Computed values

## YCoMnO5 (P-1)
r²SCAN+U results
mass density: 5.05 g/cm^3

## Au₃P₃Ru (P2₁/c)
r²SCAN+rVV10 results
mass density: 11.23 g/cm^3
energy above the convex hull of competing phases: 76 meV atom⁻¹
atomisation energy per atom: 4.38 eV/atom
DOS at the Fermi level: 0.18 per eV per atom

## C₃SnSr₂ (Pmmm)
r²SCAN+rVV10 results
mass density: 4.43 g/cm^3
energy above the convex hull of competing phases: 283 meV atom⁻¹
atomisation energy per atom: 5.18 eV/atom
DOS at the Fermi level: 0.23 per eV per atom

## CrF₈V (P1)
r²SCAN+U+rVV10 results
mass density: 3.31 g/cm^3
energy above the convex hull of competing phases: 8 meV atom⁻¹

## CoPPd (Pnma)
DFT-r2SCAN results
mass density: 8.95 g/cm^3
energy above the convex hull of competing phases: 52 meV atom⁻¹
atomisation energy per atom: 4.57 eV/atom
DOS at the Fermi level: 0.23 per eV per atom

## Hf25Te52 (R-3)
rev-vdW-DF2 results
mass density: 7.78 g/cm^3
energy above the convex hull of competing phases: 33 meV atom⁻¹
DOS at the Fermi level: 0.34 per eV per atom

## BW₄ (Cmcm)
DFT-r2SCAN results
mass density: 18.08 g/cm^3
energy above the convex hull of competing phases: 16 meV atom⁻¹
atomisation energy per atom: 7.76 eV/atom
DOS at the Fermi level: 0.39 per eV per atom

## Al₃InO₆ (Pbca)
DFT-r2SCAN results
mass density: 4.48 g/cm^3
energy above the convex hull of competing phases: 64 meV atom⁻¹
atomisation energy per atom: 5.90 eV/atom

## AsCo₂Ga (P6̄m2)
DFT-r2SCAN results
mass density: 8.11 g/cm^3
energy above the convex hull of competing phases: 192 meV atom⁻¹
atomisation energy per atom: 3.83 eV/atom
DOS at the Fermi level: 0.57 per eV per atom

## YCuAlP (P4/nmm)
r²SCAN+rVV10 results
mass density: 4.73 g/cm^3
energy above the convex hull of competing phases: 399 meV atom⁻¹
atomisation energy per atom: 4.60 eV/atom
DOS at the Fermi level: 0.40 per eV per atom

## Ca₂O₅Ru (P2₁/c)
DFT-r2SCAN results
mass density: 4.34 g/cm^3
energy above the convex hull of competing phases: 35 meV atom⁻¹
atomisation energy per atom: 5.26 eV/atom

## FeInO₄Zn (P2₁/c)
r²SCAN+U results
mass density: 5.99 g/cm^3
energy above the convex hull of competing phases: -1 meV atom⁻¹